Simulation summary

rhombohedral Li2NiCoF6 (R3) | r²SCAN+U | magnetisation 0.11 T
monoclinic CaPu(PO4)2 (C2/m) | r2SCAN | magnetisation 0.29 T